Simulation summary

[rVV10] ReS5SeTa2 (Cm), neutral S interstitial (S_{i}), 36-atom cell, from the pure elements: formation energy E_f = 2.04 eV
[N12] ClCuINa (P3m1), neutral Cl antisite on the I site (Cl_{I}), 36-atom cell, from the pure elements (remark: doubtful: it includes the strain energy of another functional's geometry): formation energy E_f = -0.50 eV
[r²SCAN] ordered CoGe0.625Si0.375 (R3), neutral Co antisite on the Ge site (Co_{Ge}) (site 3 of 3), 32-atom cell, from the pure elements: formation energy E_f = 0.38 eV
[HSE] Fischer's salt (CoK3N6O12), neutral O interstitial (O_{i}), 44-atom cell, from the pure elements (remark: doubtful: it includes the strain energy of another functional's geometry): formation energy E_f = 0.31 eV
[GGA-PBEsol] In2GaAl5N8 (Cm), neutral Ga interstitial, 32-atom cell, from the pure elements: formation energy E_f = 7.11 eV
[MACE-MPA-0 (machine-learned potential)] CoGaSc2 (Fm-3m), neutral missing Co atom (v_{Co}), 32-atom cell, from the pure elements (remark: not the ground state): formation energy E_f = 0.86 eV
[r²SCAN] CoCuInSc (F-43m), neutral Co antisite on the Sc site (Co_{Sc}), 32-atom cell, from the pure elements: formation energy E_f = 2.21 eV
[r²SCAN] BGa2N3 (Imm2), neutral Ga antisite on the N site (Ga_{N}) (next to 1 B), 30-atom cell, from the pure elements: formation energy E_f = 7.30 eV